[revPBE] LuGaAl2O6 (R3): calculated electronic band gap = 3.5 eV
[r2SCAN] Zn3GaPAs2 (P-6m2): V/N = 20 Å³ per atom